PBEsol+DMFT predicts that Ru_{V} in rutile VO2 (space group P42/mnm, #136) (25% Ru) has a largest local d moment surviving at long times in the paramagnet of 0.721 μ_B and a largest equal-time local magnetic moment of any d shell of 1.605 μ_B.
PBEsol+DMFT predicts that SrNi3O4 (space group Pm-3n, #223) has a largest local d moment surviving at long times in the paramagnet of 1.825 μ_B and a largest equal-time local magnetic moment of any d shell of 1.877 μ_B.
PBEsol+DMFT predicts that Zn_{Fe} in B20 FeSi (1 in 16) has a largest local d moment surviving at long times in the paramagnet of 0.447 μ_B and a largest equal-time local magnetic moment of any d shell of 1.654 μ_B.
PBEsol+DMFT gives Ni substituting for Bi (site 2 of 2) in BiTaO4 (space group P-1) (12.5% Ni) a largest local d moment surviving at long times in the paramagnet of 1.076 μ_B and a largest equal-time local magnetic moment of any d shell of 1.367 μ_B.
PBEsol+DMFT predicts that NbMoAlC (space group P63mc, #186) has a largest local d moment surviving at long times in the paramagnet of 0.079 μ_B and a largest equal-time local magnetic moment of any d shell of 1.745 μ_B.
PBEsol+DMFT gives TaTiCo6 (space group Cmmm, #65) a largest local d moment surviving at long times in the paramagnet of 0.435 μ_B and a quasiparticle mass enhancement factor m*/mb of 1.657.
PBEsol+DMFT predicts that Sn_{Ti} in Sc2TiInO (space group P4/mmm, #123) (1 in 6) has a largest local d moment surviving at long times in the paramagnet of 1.366 μ_B and a largest equal-time local magnetic moment of any d shell of 1.980 μ_B.
PBEsol+DMFT gives V_{I}^{0} (site 1 of 4) in Li2MnI5 (space group Cm, #8) (32-atom cell) a largest local d moment surviving at long times in the paramagnet of 4.689 μ_B and a largest equal-time local magnetic moment of any d shell of 4.725 μ_B.
PBEsol+DMFT predicts that CrCu7 (space group Fm-3m, #225) has a largest local d moment surviving at long times in the paramagnet of 4.067 μ_B and a largest equal-time local magnetic moment of any d shell of 4.186 μ_B.
PBEsol+DMFT predicts that Zr substituting for Hf in HfVMn4 (space group F-43m) (1 in 4) has a largest local d moment surviving at long times in the paramagnet of 0.619 μ_B and a largest equal-time local magnetic moment of any d shell of 2.090 μ_B.
PBEsol+DMFT predicts that Al_{Sn} (next to 4 Hf, 4 Nb and 1 Zr) in ordered Hf0.5Zr0.5NbSn (space group I4mm, #107) (1 in 10) has a largest local d moment surviving at long times in the paramagnet of 0.108 μ_B and a largest equal-time local magnetic moment of any d shell of 1.730 μ_B.
PBEsol+DMFT gives the (10-10) facet of NbNi2Al (space group P63/mmc, #194) (10.4 Å film) a largest local d moment surviving at long times in the paramagnet of 0.389 μ_B, a largest equal-time local magnetic moment of any d shell of 1.857 μ_B and a quasiparticle mass enhancement factor m*/mb of 1.293.